Computed values

TaMoTcTe6 (space group #1) by DD-r2SCANH with spin-orbit coupling => excess of the least direct gap over the band gap by DD-r2SCANH 0.00 eV
Cs3RbO2 (space group #166) by DFT-r2SCAN => density 4.24 g/cm³, energy above competing phases 13 meV/atom, cohesive energy 2.50 eV/atom